Calculated properties

cubic Na$_{3}$Bi by r²SCAN+rVV10 -> energy of formation -0.49 eV per atom [expt.: Na3Bi (P63/mmc): formation enthalpy -190.5 kJ/mol]
RbCoS$_{2}$ (space group Cmcm) by r2SCAN -> volume 24.6 Å³ per atom
IrPS (space group Pca2$_{1}$) by r²SCAN+rVV10 -> net moment 0.00 μB per atom
Cs$_{3}$SbBr$_{6}$ (space group R$\bar{3}$c) by r²SCAN+rVV10 -> volume 42.6 Å³ per atom
RuSe$_{2}$ (space group P2$_{1}$/m) by HSE06 -> calculated band gap 0.88 eV [expt.: RuSe2 (Pa-3): band gap 0.9 eV]
beta-ZrPt by r2SCAN -> density 12.74 g/cm³, cohesive energy 6.66 eV/atom, states at Fermi level 0.945 per eV per atom
Li$_{7}$TlSn (space group Imma) by r2SCAN -> energy of formation -0.30 eV per atom
AcHCl$_{2}$ (space group P6$_{3}$/mmc) by rev-vdW-DF2 -> calculated least direct gap 4.73 eV
LuYF6 (space group P-3) by HSE06 -> calculated band gap 10.50 eV
Co2NbO6 (space group P42/mnm) by r2SCAN -> density 5.87 g/cm³, energy above competing phases 71 meV/atom, cohesive energy 5.45 eV/atom, states at Fermi level 0.28 per eV per atom
LiAuTe$_{4}$ (space group P2/c) by HSE06 -> calculated least direct gap 1.03 eV
SnWO$_{4}$ (space group C2) by r2SCAN -> energy of formation -1.93 eV per atom [expt.: SnWO4 (phase not stated): formation enthalpy -1163 kJ/mol (298 K)]